DFT results

Formula & Symmetry & System & Method & Remark & Result \\
\hline
AgCdSb & F-43m & - & RPBE + Boltzmann transport with electron-phonon scattering & the same calculation in r2SCAN missed its lab check; without dispersion, so weakly bound layers or chains may lie too far apart & phonon-limited electrical resistivity at 295 K 40.5 μΩ-cm; electron mean free path at 295 K, ρλ/ρ$_{ph}$ 4.15 nm \\
one Mo atom on defect-free freestanding single-layer 1H-MoS$_2$ & - & - & RPBE on r2SCAN+rVV10 geometries & the same calculation in r2SCAN+rVV10 missed its lab check; the saddle is unconfirmed & saddle-point energy for passing through, measured from the free-atom limit 1.51 eV \\
substrate-free ZrO$_2$ film with a thickness of 6 cation layers, cut parallel to the (010) plane of the polar Pca21 crystal & - & polar c axis, coverage of 2 H$_2$O per 27 Å² on each face & PBEsol on r2SCAN+rVV10 geometries & the same calculation in r2SCAN+rVV10 missed its lab check & surface energy σ (mean of both faces, relative to the crystal and free H2O at 0 K) -0.2 J/m²; adsorption energy per H$_2$O relative to the bare film (negative if favorable) -1.576 eV \\
clean wurtzite ZnO(10-10) surface & - & reaction Zn* + 2 HCl(g) + CH3CN(g) → Zn vacancy holding 2 H + ZnCl2(CH3CN)(g) at a top Zn atom (originally bonded to 3 O), 1.34 nm² supercell & r2SCAN+rVV10 & not checked against measurements & total reaction energy per atom removed -1.80 eV \\
the reaction CH3CH2CH2CH3* → CH3CH2CH2CH2* + H* on Ir(211) & - & - & harmonic transition-state theory on RPBE//rev-vdW-DF2 & the reactant is unbound in this method, so this means little & log10(k$_f$/s⁻¹) at 200 °C 8.0; log10(k$_f$/s⁻¹) at 300 °C 8.7; log10(k$_f$/s⁻¹) at 400 °C 9.2 \\
first intermediate in the aqueous cleavage of the Si-C bond of Si(OH)3-C≡CH (a cluster model of a low-k film, as made or after a plasma) by HF2⁻ & - & 3 further explicit waters, etchant at 1 mol/L, associative path; at this point: adduct & ωB97M-V/SMD//B3LYP-D4 & - & WBI of the Si–C bond to the leaving group 0.71; IAO charge on the central Si atom 1.82 e; leaving C atom charge (IAO) -0.46 e; Si-F Wiberg bond order (new bond) 0.46 \\
Mo(C2H4)Cp2Cl adsorbed on Mo(110) & - & - & rev-vdW-DF2 & some starts fell apart, so it may be short-lived & net QTAIM charge on the adsorbate -3.24 e; work function shift on adsorption at 1 adsorbate per 1.75 nm² -0.98 eV; highest harmonic vibrational frequency of the adsorbate 3086 cm^-1 \\
gas-phase dissociative electron attachment e⁻ + SiCl3(dmae) → SiCl2(dmae)⁻ (as loosely held pieces) + Cl & - & dmae: 2-dimethylaminoethoxo & B2GP-PLYP-D3(BJ)//ωB97X-D3(BJ) & not checked against measurements & thermodynamic energy threshold E$_{thr}$ at 0 K 2.32 eV \\
antipolar orthorhombic (Pbca) Hf0.5Zr0.5O2 & - & clamped to the polar phase's (001) plane at -2% biaxial strain, in its own lowest orientation, one quasi-random Hf16Zr16O64 cell & r2SCAN+rVV10 & - & effective coordination number of hafnium 6.8; mean Hf bond length 2.137 Å; effective coordination number of zirconium 6.8; mean Zr bond length 2.148 Å; effective coordination number of oxygen 3.4; mean O bond length 2.140 Å \\
aqueous H$_2$SO$_5$ oxidation of the Si-C bond in a Si(OSiH$_3$)$_3$-CH$_3$ cluster representing low-k SiCOH & - & +3 explicit H2O, [preassociated etchant] = 1 M, stepwise oxidation & ωB97M-V/C-PCM//B3LYP-D4 & this method missed its lab check; probably too high, as this functional overestimates saddles with a long O-O bond & maximum Gibbs energy rise from the reactants or any minimum to a later transition state at 25 °C 171.7 kJ mol⁻¹; decadic logarithm of the Eyring–Polanyi rate per bond in s⁻¹ at 25 °C with the pre-formed etchant complex at 1 mol dm⁻³ -17.3 \\
amorphous indium gallium zinc oxide with an atomic ratio of In:Ga:Zn = 1:3:2 & - & O atom (neighbours Ga at 1.85 Å (which has 4 O), Ga at 1.85 Å (3 O), Zn at 1.98 Å (4 O); 2.8 Å from the defect) at an O vacancy holding one H (charge 0; as H on metal; the missing O was bonded to 2 Ga and 1 Zn; nearest metals Ga at 1.7 Å, Zn at 2.0 Å, Ga at 2.8 Å, Ga at 3.3 Å and Ga at 3.3 Å) & LAK on r2SCAN geometries & a learned potential made the glass; it may ionize in a larger cell; this form is never the stable one in HSE06 & integrated s spin density within the atom's PAW sphere 0.009 electrons; p contribution to the atom's net spin in its projector augmented-wave (PAW) sphere 0.063 electrons \\
a-C:H with 36 at.% H (modeled as C$_{96}$H$_{54}$) & - & one HF molecule, in the bottleneck ring (26 C) of one supercell, centered 1.44 Å from the nearest atom of the undistorted network, nearest contact 1.64 Å (H–C) & transition-state theory on r2SCAN+rVV10 & not checked against measurements; the glass is a bond-switching model; may hold only below about 10^2 Pa; uncertain by an order of magnitude or more; a real film may be far more permeable & log10 of that cell's dilute-gas permeability in mol/(m s Pa) at 25 °C -29.5 \\
cubic Laves phase Al$_2$La & - & geometry optimized at the r²SCAN level & PBEsol + Boltzmann transport with a constant mean free path & the same calculation in r2SCAN missed its lab check & ordinary low-field Hall coefficient R$_H$ at 295 K (negative for electrons) 1.95 ×10⁻¹⁰ m³/C \\
monolayer MoS2, after adsorbing 1.4 F per nm² & - & 1.40 nm² cell & r2SCAN+rVV10 & from a provisional projection & mean ICOHP per F–S bond, added F with 1 S neighbours -5.49 eV; ICOBI bond index of the F–S bonds, averaged over added F with S coordination number 1 0.50 \\
hexagonal CdS & - & Mo$_\text{Cd}$, at the chemical-potential limit giving the lowest formation energy, Δμ(Mo) = 0 eV, Δμ(Cd) = -0.05 eV (elemental references) & r2SCAN+rVV10 with HSE06 band edges & not checked against measurements & E$_{form}$ at the VBM (q = +2) -0.51 eV; E$_{form}$ at the VBM (q = +1) 0.89 eV; formation energy (E$_F$ = E$_g$/2) 1.72 eV \\
hydrogenated amorphous silicon carbonitride (SiCN:H) with 39% H (modelled as Si36N22C28H54) & - & reaction Si-N + HBr → Si-Br + H-N of one molecule with one Si-N bond, at one 1.76 Å bond picked for a low transition state, with the attacked Si bonded to 1 H, 1 N and 2 C, and the leaving N to 3 Si at angles of 112° and 128° to the bond & r2SCAN on r2SCAN+rVV10 geometries & the same calculation in r2SCAN+rVV10 missed its lab check on reaction energies; the glass is a bond-switching model & reaction energy ΔE referenced to the isolated molecule and the bare glass, negative if favorable 0.27 eV \\
α-cristobalite SiO$_2$(101) with single silanols (one OH per surface Si) at 4.9 per nm² & - & reaction O-Mo(NMe2)3* + H2O → O-Mo(NMe2)2(OH)* + HNMe2 (co-reactant's ligand exchange; following O-H* + Mo(NMe2)4 → O-Mo(NMe2)3* + HNMe2; the grafted Mo is bonded to one O of the surface), 1.63 nm² supercell & rev-vdW-DF2//r2SCAN+rVV10 & r2SCAN+rVV10 missed its lab check on barriers; a lower path may exist; a structure isn't fully relaxed & ΔE‡_rev (adsorbed products) 0.36 eV; overall energy barrier including desorption (largest rise from any state to a later one) 0.84 eV \\
polar orthorhombic ZrO$_2$ (space group 29) with cation-site Ba at 3.12% and compensating O vacancies on 1.56% of the O sublattice & - & (001) film, -3% biaxial strain, Zr$_{31}$BaO$_{63}$ SQS cell, homogeneous polarization switching via Pbcm with O crossing the cation planes & DFT-LDA & the same calculation in r2SCAN+rVV10 missed its lab check; real films switch at far lower fields & forward intrinsic coercive field (maximum-slope estimate from the switching path) 19.4 MV/cm; intrinsic coercive field from the maximum slope of the switching path, backward 15.8 MV/cm \\
Si_db + Cl (site back-bonded to three Si) near the interface of a HfO$_2$ film on a Si(001) substrate & - & 0.6 Å below the upper HfO$_2$/Si(001) interface (interface 1), in the Si & HISS & one site in one model; shallow levels aren't counted; a lower structure may be missing & thermodynamically stable charge state across the entire band gap of Si 0.00 e \\
antipolar Pbca phase of ZrO$_2$ with Lu and Nb substituted on 6.25% and 6.25% of the cation sites, respectively & - & zero external stress, random alloy modelled by one Zr$_{28}$Lu$_2$Nb$_2$O$_{64}$ SQS & r2SCAN+rVV10 & - & effective coordination number of lutetium 6.9; mean Lu bond length 2.233 Å; effective coordination number of zirconium 6.8; mean Zr bond length 2.148 Å; effective coordination number of niobium 6.7; mean Nb bond length 2.053 Å \\
adsorbed atomic H on Al/Ni-terminated, (110)-oriented NiAl predosed with Cl to a coverage of 8.5 × 10¹⁴ atoms/cm² & - & supercell area of 0.94 nm² & optB88-vdW//rev-vdW-DF2 & the same calculation in rev-vdW-DF2 missed its lab check on clean surfaces & E$_{form}$ (ref. H$_2$(g)) 0.26 eV; change in adsorbate binding energy from the clean surface (positive = weakened, negative = strengthened) 0.51 eV \\
the first transition state in the aqueous cleavage of the Si-H bond of Si(OSiH3)3-H (a cluster model of silicon's native oxide) by NH2O⁻ & - & 3 further explicit waters, etchant at 1 mol/L, associative path; at this point: Si-O forms & ωB97M-V/SMD//B3LYP-D4 & - & WBI of the Si–H bond to the leaving group 0.85; IAO charge on the central Si atom 1.66 e; leaving H atom charge (IAO) -0.20 e; Wiberg bond index (WBI) for the incipient Si–O bond 0.09 \\
Si-terminated NiSi$_2$(111) with one Si atom in the surface plane replaced by Mg & - & - & BEEF-vdW on rescaled rev-vdW-DF2 geometries & the same calculation in rev-vdW-DF2 missed its lab check on pure metals & reaction energy ΔE for host + Mg(s) → Mg-substituted host + Si(s) -0.42 eV; solute segregation energy (zero at the corresponding site 4.6 Å deep, negative where this site is more stable) -0.10 eV \\
the reactant complex of the gas-phase oxidative addition Ru(CO)3 + CH4 → RuH(CH3)(CO)3 & - & singlet & PW6B95-D3(BJ)//ωB97X-D3(BJ) & not checked against measurements & H$_{rel}$ (298 K, separated reactants as zero) -52.4 kJ mol⁻¹ \\
Ag & Fm-3m & - & PBEsol + non-self-consistent spin-orbit coupling on rescaled r2SCAN geometries & not checked against measurements & bulk Sharvin conductance per unit area in the [10-1] direction at 300 K 0.925 ×10¹⁵ S/m² \\
gaseous Y(EtCp)2⁺ & - & singlet, rearranged, cation of: bis(ethylcyclopentadienyl)yttrium & ωB97X-D3(BJ) & - & ZPE 7.719 eV \\
GaN & - & Si$_\text{Ga}$–H$_\text{i}$, lowest-energy structure taken separately for each charge & DD-r2SCAN & not checked against measurements & lowest eigenvalue of the elastic dipole tensor in charge state 0 (positive for lattice expansion) -6.2 eV; middle principal value of the elastic dipole tensor P$_{ij}$ at q = 0 (positive = expands the crystal) -3.1 eV; P$_1$ in the 0 charge state (elastic dipole principal values ordered P$_1$ ≥ P$_2$ ≥ P$_3$, positive for dilatation of the crystal) -0.7 eV \\
non-crystalline Si$_3$N$_4$ with 4.3 surface NH$_2$ and 4.3 surface NH per square nanometer & - & reaction Mo(CO)6 → MoC6O6(NH2)* (in which the surface's Si-N bond parts, with what it took from the surface in brackets) at a full inhibitor layer of acetic acid (bound by AcOH + NH2* → C2H3O2* + NH3; 4.3 per nm²), less one molecule per cell,, lateral cell area 1.16 nm², under 10 Pa of gas & transition-state theory on HSE06-D3(BJ)//r2SCAN+rVV10 & not checked against measurements; its edge-sharing tetrahedra may be unusually reactive; one patch of a glass that a learned potential made; the slab has a lower form; with estimated vibrations & log10 of the site-normalised net rate (s⁻¹) at 150 °C, parallel reactions not considered -11.8; log10 of the site-normalised net rate (s⁻¹) at 250 °C, parallel reactions not considered -9.6; log10 of the site-normalised net rate (s⁻¹) at 350 °C, parallel reactions not considered -8.3 \\
TiAl$_3$ & I4/mmm & nitrogen interstitial migration, (001) in-plane, fastest direction overall, N$_2$ gas at 1 bar, extrapolated from infinite dilution assuming no compound forms & RPBE + harmonic transition-state theory on rescaled r2SCAN geometries and vibrations & not checked against measurements; beyond the dilute limit, so only a formal value & log10 permeability in atoms/(m·s) at 100 °C 5.7; log10 permeability in atoms/(m·s) at 400 °C 11.2 \\
HfSi & Pnma & off-center Cl on Hf's site & RPBE + defect scattering theory & not checked against measurements; only the initial slope, as a whole at.% may add far less; spin-orbit coupling would change it & direction-averaged residual resistivity per atomic percent in the dilute limit 82.1 μΩ cm per at.% \\
Cu at the coincidence interface of Rh(111) with N-terminated TiN(111) & - & one solute atom per 1.00 nm², matched at 16:13 surface cells, rotated by 13.9°, TiN strained by -0.4% and -0.4% & r²SCAN & not checked against measurements; an idealized interface, with no sites tried inside the TiN & solute binding energy at the most stable site relative to a substitutional site in bulk Rh, negative if bound -0.50 eV \\
clean Ru(0001) & - & reaction SiMe2(C2H4CF3)(NMe2) → SiMe2(C2H4CF3)* + NMe2* (SiMe2(C2H4CF3)(NMe2) = (dimethylamino)dimethyl(3,3,3-trifluoropropyl)silane), lateral cell area 1.01 nm², under 10 Pa of gas & transition-state theory on optB88-vdW//r2SCAN+rVV10 & r2SCAN+rVV10 missed its lab check on sticking probabilities; crowded by its periodic images; with estimated vibrations & log10 k$_{fwd}$ (k$_{fwd}$ in s⁻¹, adsorbed reactant) at 250 °C 1.6 \\